Computed values

Crystal; System; Functional; Remark; Fermi-level density of states of cation layer 3 [per eV per cation]
ferroelectric Pca2_1 Hf₀.₅Zr₀.₅O₂(001) film sandwiched between Pt(110) electrodes under short-circuit conditions; 8 cation planes thick, ordered alloy, fcc Pt strained to fit the film, abrupt single-domain model, polarization counted from cubic fluorite, polarized from bottom to top, with one O vacancy in the outermost layer at the bottom interface, one per 79 Å², neutral cell, planes counted from the interface that the polarization points away from; r²SCAN+rVV10; "not checked against measurements; the electrode is strained by up to 5.7%; an electrode reconstructed"; 0.00017